compound & theory & log10(k$_1$/s⁻¹), forward step, T = 200 °C & log10(k$_1$/s⁻¹), forward step, T = 300 °C & log10(k$_1$/s⁻¹), forward step, T = 400 °C & log10 of the reverse rate constant in s⁻¹ at 300 °C, per site at unit coverages \\
\hline
CH$_3$C(C)CHC(C)CH(ads) → CH$_3$C(C)CHC(C)C(ads) + H(ads) on the Ru(0001) surface & harmonic transition-state theory on RPBE//rev-vdW-DF2 & 7.8 & 8.7 & 9.4 & 8.1 \\